First-principles data

Task: estimate the DFT (r2SCAN) result for ZnBeWMoN4 in P3m1, trigonal.
Answer: bulk modulus B_0 281 GPa

Task: estimate the r2SCAN+U result for Fe9F31 in P1.
Answer: bulk modulus B_0 35 GPa